DFT results

1. (1 0 0) monoclinic NiPdF8 surface in No. 5, no spin: r2SCAN+rVV10 surface formation energy 0.65 J/m^2